Computed values

r²SCAN gives Ni2NbBO6 (Pnma) a heat of formation of -2.16 eV atom⁻¹.
r²SCAN gives F3InSn (C2/m, #12) a heat of formation of -2.17 eV atom⁻¹.
r²SCAN gives BaSi3 (I4/mmm, #139) a heat of formation of -0.18 eV atom⁻¹.
r2SCAN+rVV10 gives Br3Y2 (C2/m, #12) a heat of formation of -1.76 eV atom⁻¹.